DFT results

* IrPt₃ (No. 187): DFT (PBEsol) density 21.69 g/cm³, mean distance to the nearest neighbour 2.734 Å, lattice constant a 2.734 Å, lattice constant c 9.195 Å, mean distance from the Pt site to its 12 nearest neighbours 2.769 Å
* Heusler HfPd2Al (Fm-3m): PET-OMAD-S (machine-learned potential) formation energy -0.8 eV per atom